According to r2SCAN, La2Ir3GaSi4 (space group P-4m2) has a mean atomic volume of 18.0 Å³/atom.

At the PET-MAD-S 1.6+D3(BJ) (machine-learned potential) level, InMg2NaSe4 (space group Aem2) shows a bulk modulus K of 40 GPa.

According to PET-OMat-S (machine-learned potential), YAg5Al2 (space group I4/mmm) has an elastic tensor component C11 of 97.66 GPa, an elastic tensor component C12 of 54.97 GPa, an elastic tensor component C13 of 77.10 GPa, an elastic tensor component C33 of 101.7 GPa and an elastic tensor component C44 of -23.55 GPa.

According to HSE06, Ag2CeN2 (space group P-3m1) (+2.4% biaxial strain in the (0001) plane, other dimensions held) (remark: doubtful) has a calculated energy gap of 0.65 eV.

At the DD-r²SCANH level, C4H7BrINTe2 (space group Cc) (pressurized to 6 GPa) shows a calculated minimum vertical band gap of 2.716 eV.

At the LDA level, Ni4Pt (space group I4/m) (+0.8% (001) biaxial strain) shows a net spin moment of 0.56 μ_B/atom.

At the HSE06+D3 level, C17H15NO4 (space group P1) shows a distance from O to its farthest first-shell neighbor of 1.228 Å.

According to TASK, HfO6Pb2Ti (space group P4/mmm) has an optical transition energy (median) of 7.344 eV.

At the PBEsol level, Br6SbTl3 (space group Fm-3m) shows a mean atomic volume of 38.1 Å³/atom.

According to rVV10, NbSeSH (space group R3m) (-4.5% uniaxial strain along [11-20]) (remark: doubtful) has an electron effective mass m* of 0.71 m_e.

According to r2SCAN, B2Pd2Sr (space group Fddd) has a formation energy of -0.27 eV atom⁻¹.

According to PET-OMat-S (machine-learned potential), AlMnSn (space group P4/nmm) has a formation energy of -0.09 eV atom⁻¹.

At the HSE06 level, monoclinic Cu2S3Si (pressurized to 5 GPa) shows a cell length a of 6.229 Å, a cell length b of 11.03 Å, a length of lattice vector c of 6.187 Å, a density ρ of 4.126 g/cc, a mean distance to the closest neighbouring atom of 2.150 Å and a minimum first-shell distance around S of 2.070 Å. As measured, Cu2S3Si (low-temperature form, Cc) has a = 5.29, c = 10.156 Å (298 K, on the paper's own axes). As measured, Cu2S3Si (low-temperature, Cc) at ambient pressure has a density of 3.63 g/cm³.

At the r2SCAN level, C2InMgTa4 (space group P-6m2) shows a density ρ of 11.80 g/cc, a mean distance to the closest neighbouring atom of 2.394 Å, a cell length a of 3.131 Å, a length of lattice vector c of 14.70 Å and a mean Ta-site bond distance (CN = 3) of 2.178 Å.

At the PBEsol level, Ca3NdPd4 (space group P4/mmm) shows a density ρ of 6.745 g/cc, a mean distance to the closest neighbouring atom of 3.003 Å, a cell length a of 3.487 Å, a length of lattice vector c of 13.97 Å and a mean Nd-site bond distance (CN = 8) of 3.001 Å.

At the MS-PBEl level, manganese disulphide (MnS2) (space group Fd-3m) shows a mean density of states in a window of roughly ±0.4 eV centred on E_F of 0.123 states/eV per atom, a degree of spin polarisation around E_F of 10.72 % and a maximum site-projected spin moment of 3.053 μB. When MnS2 (Pa-3) is measured, the ordered moment is 5 μB (for Mn, 4.2 K).

At the BLYP level, Ba2La2S5 (space group Ima2) shows a reciprocal of the direction-averaged inverse hole effective mass of 0.716 m_e.

At the HSE06+D3(BJ) level, Hf2Zr2NbS10 (space group P3m1) shows a mean density of states in a window of roughly ±0.4 eV centred on E_F of 0.127 states/eV per atom.

According to vdW-DF2, Au4InSn2Sb (space group I4/mmm) has a formation energy of -0.19 eV atom⁻¹.

According to TM, K2ZrTaO6 (space group Fm-3m) (+0.75% biaxial strain in the (001) plane) has a mean density of states in a window of roughly ±0.2 eV centred on E_F of 0.528 states/eV per atom.

At the r2SCAN level, As2CaGeO8 (space group C2/m) shows a mean atomic volume of 12.5 Å³/atom.

At the PBEsol level, AgCa4N2Ti (space group Amm2) (at the lattice parameters of Ca4AgSnN2) shows a net spin moment of 0.38 μ_B/atom.

At the PBEsol level, C3La2Mo2 (space group C2/m) shows a mean density of states in a window of roughly ±0.2 eV centred on E_F of 0.390 states/eV per atom.

According to EAM (force field), CoPt7 (space group I4/mmm) has a mean atomic volume of 14.5 Å³/atom.